Q: What does rev-vdW-DF2 give for an ordered monolayer of the amine C12H27N (R-NH2 → RNH2*, R = dodecyl) on bare (110)-oriented molybdenum surface (4.09 molecules per nm², 2 per cell) (remark: not checked against measurements)?
A: The reaction energy per molecule (from the uncoated surface and the gas, negative if favourable) is -1.98 eV, the reaction energy per area (from the uncoated surface and the gas, negative if favourable) is -8.1 eV/nm² and the work function of the uncoated surface is 4.84 eV.

Q: What does r2SCAN+rVV10 on rev-vdW-DF2 geometries give for an ordered monolayer of the phosphonic acid C10H6F17O3P (R-PO(OH)2 → RPO3H* + ½ H2, R = 1H,1H,2H,2H-perfluorodecyl) on pristine TiN(100) (2.8 molecules per nm², 1 per cell) (remark: not checked against measurements)?
A: The reaction energy per molecule (from the uncoated surface and the gas, negative if favourable) is -3.81 eV and the work function of the uncoated surface is 2.79 eV.

Q: What does BEEF-vdW on rev-vdW-DF2 geometries give for an ordered monolayer of the carboxylic acid C3H6O2 (R-COOH → RCOO* + H*, R = ethyl, H* on a surface anion) on (1̄11) face of bare monoclinic HfO₂ (2.29 molecules per nm², 1 per cell) (remark: not checked against measurements)?
A: The reaction energy per molecule (from the uncoated surface and the gas, negative if favourable) is -2.25 eV.

Task: estimate the BEEF-vdW on rev-vdW-DF2 geometries result for an ordered monolayer of the phosphonic acid C12H11O3P (R-PO(OH)2 → RPO3H* + ½ H2, R = biphenyl-4-yl) on bare W(110) (4.72 molecules per nm², 2 per cell) (remark: not checked against measurements).
Answer: reaction energy per molecule (from the uncoated surface and the gas, negative if favourable) -2.78 eV and work function of the uncoated surface 5.06 eV

Q: What does BEEF-vdW on rev-vdW-DF2 geometries give for an ordered monolayer of the phosphonic acid C6H7O3P (R-PO(OH)2 → RPO3H* + H*, R = phenyl, H* on a surface anion) on bare monoclinic WO3(001) (3.69 molecules per nm², 2 per cell) (remark: not checked against measurements; protons moved, so the layer isn't quite the equation's product)?
A: The reaction energy per molecule (from the uncoated surface and the gas, negative if favourable) is -1.53 eV.

Q: What does rev-vdW-DF2 give for an ordered monolayer of the phosphonic acid C11H23O3P (R-PO(OH)2 → RPO3H* + ½ H2, R = undec-10-enyl) on bare (111)-oriented copper surface (5.21 molecules per nm², 2 per cell) (remark: not checked against measurements)?
A: The reaction energy per molecule (from the uncoated surface and the gas, negative if favourable) is -2.10 eV, the reaction energy per area (from the uncoated surface and the gas, negative if favourable) is -10.9 eV/nm² and the work function of the uncoated surface is 5.07 eV.

Q: What does BEEF-vdW on rev-vdW-DF2 geometries give for an ordered monolayer of the alcohol C8H18O (R-OH → RO* + ½ H2, R = octyl) on bare (0001)-oriented ruthenium surface (3.97 molecules per nm², 1 per cell) (remark: not checked against measurements)?
A: The reaction energy per molecule (from the uncoated surface and the gas, negative if favourable) is -0.92 eV and the work function of the uncoated surface is 5.23 eV.

Task: estimate the rev-vdW-DF2 result for an ordered monolayer of the phosphonic acid C8H19O3P (R-PO(OH)2 → RPO3H* + ½ H2, R = octyl) on bare (0001)-oriented cobalt surface (3.17 molecules per nm², 1 per cell) (remark: not checked against measurements).
Answer: reaction energy per molecule (from the uncoated surface and the gas, negative if favourable) -2.22 eV, reaction energy per area (from the uncoated surface and the gas, negative if favourable) -7.0 eV/nm² and work function of the uncoated surface 5.22 eV

Q: What does rev-vdW-DF2 give for an ordered monolayer of the phosphonic acid C4H11O3P (R-PO(OH)2 → RPO3H* + H*, R = butyl, H* on a surface anion) on clean (101) facet of anatase-phase TiO₂ (5.17 molecules per nm², 2 per cell) (remark: not checked against measurements; protons moved, so the layer isn't quite the equation's product)?
A: The reaction energy per molecule (from the uncoated surface and the gas, negative if favourable) is -2.13 eV and the reaction energy per area (from the uncoated surface and the gas, negative if favourable) is -11.0 eV/nm².

Task: estimate the optB88-vdW on rev-vdW-DF2 geometries result for an ordered monolayer of the alcohol C10H5F17O (R-OH → RO* + H*, R = 1H,1H,2H,2H-perfluorodecyl, H* on a surface anion) on bare (0001) surface of α-Al₂O₃ (3.41 molecules per nm², 2 per cell) (remark: not checked against measurements).
Answer: reaction energy per molecule (from the uncoated surface and the gas, negative if favourable) -3.04 eV

Task: estimate the optB88-vdW on rev-vdW-DF2 geometries result for an ordered monolayer of the silanetriol C10H7F17O3Si (O-H* + R-Si(OH)3 → O-Si(OH)2R* + H2O, R = 1H,1H,2H,2H-perfluorodecyl) on α-quartz SiO₂(0001) slab with a geminal hydroxyl coverage of 9.7 OH/nm² (3.25 molecules per nm², 2 per cell) (remark: not checked against measurements; the silanes aren't cross-linked).
Answer: reaction energy per molecule (from the uncoated surface and the gas, negative if favourable) -1.40 eV

Q: What does r2SCAN+rVV10 on rev-vdW-DF2 geometries give for an ordered monolayer of the carboxylic acid C13H26O2 (R-COOH → RCOO* + H*, R = dodecyl, H* on a surface anion) on pristine Cu₂O(111) (4.84 molecules per nm², 3 per cell) (remark: not checked against measurements; a non-stoichiometric surface may be more stable; not every molecule is bonded to the surface; protons moved, so the layer isn't quite the equation's product; includes a rearrangement of the surface)?
A: The reaction energy per molecule (from the uncoated surface and the gas, negative if favourable) is -2.35 eV.

Task: estimate the BEEF-vdW on rev-vdW-DF2 geometries result for an ordered monolayer of the carboxylic acid C9H18O2 (R-COOH → RCOO* + H*, R = octyl, H* on a surface anion) on (1̄11) face of bare monoclinic ZrO₂ (4.51 molecules per nm², 2 per cell) (remark: not checked against measurements).
Answer: reaction energy per molecule (from the uncoated surface and the gas, negative if favourable) -1.92 eV